gas-phase dissociative electron attachment e⁻ + SnCl(OMe) → SnCl + OCH3⁻; PBE0-D3(BJ)//ωB97X-D3(BJ) (remark: not checked against measurements); thermochemical threshold energy at 0 K: 1.89 eV
gas-phase dissociative electron attachment e⁻ + InMe2Ph → InMePh⁻ + CH3; r2SCAN-D4//ωB97X-D3(BJ) (remark: not checked against measurements); thermochemical threshold energy at 0 K: 0.99 eV
electron-induced heterolytic cleavage of gas-phase SiO into the Si cation and the O anion; CCSD(T)//ωB97X-D3(BJ) (remark: not checked against measurements); thermochemical threshold energy at 0 K: 14.84 eV
gas-phase dissociative ionization e⁻ + EtCpH → EtCp⁺ + H + 2 e⁻, parent molecule: 1-ethylcyclopentadiene; B2GP-PLYP-D3(BJ)//ωB97X-D3(BJ) (remark: this method's mean absolute error is over its lab check's limit; a ground state's spin is unsure); thermochemical threshold energy at 0 K: 11.17 eV
dissociative electron capture by gaseous WF(OH) to give W(OH) + F⁻; ωB97M-V//ωB97X-D3(BJ) (remark: not checked against measurements; a ground state's spin is unsure); thermochemical threshold energy at 0 K: 3.06 eV
gas-phase ion-pair formation e⁻ + BMe2(NEtMe) → BMe(NEtMe)⁺ + CH3⁻ + e⁻; r2SCAN-D4//ωB97X-D3(BJ) (remark: not checked against measurements); thermochemical threshold energy at 0 K: 9.75 eV
gas-phase negative ion production via e⁻ + CF₃CF=CH₂ → CF₃CCH₂ + F⁻, parent molecule: 2,3,3,3-tetrafluoropropene; ωB97M-V//ωB97X-D3(BJ) (remark: not checked against measurements); thermochemical threshold energy at 0 K: 2.00 eV
gas-phase dissociative ionization e⁻ + GaMe2(AsH3) → GaMe2 + AsH3⁺ + 2 e⁻; CCSD(T)//ωB97X-D3(BJ) (remark: not checked against measurements); thermochemical threshold energy at 0 K: 9.90 eV
gas-phase dissociative ionization e⁻ + ZnMe2(thf) → ZnMe2⁺ + THF + 2 e⁻, thf: tetrahydrofuran; B2GP-PLYP-D3(BJ)//ωB97X-D3(BJ) (remark: not checked against measurements); thermochemical threshold energy at 0 K: 9.20 eV
gas-phase dissociative ionization e⁻ + AlMe3(PMe3) → AlMe3 + PMe3⁺ + 2 e⁻; r2SCAN-D4//ωB97X-D3(BJ) (remark: not checked against measurements); thermochemical threshold energy at 0 K: 8.48 eV
gas-phase ion-pair formation e⁻ + Mg(tBu)Cl → MgCl⁻ + tBu⁺ + e⁻; CCSD(T)//ωB97X-D3(BJ) (remark: not checked against measurements); thermochemical threshold energy at 0 K: 7.36 eV
the gas-phase ion-pair formation e⁻ + SiMe(OH)2 → SiMe(OH)⁺ + OH⁻ + e⁻; r2SCAN-D4//ωB97X-D3(BJ) (remark: not checked against measurements); thermochemical threshold energy at 0 K: 10.40 eV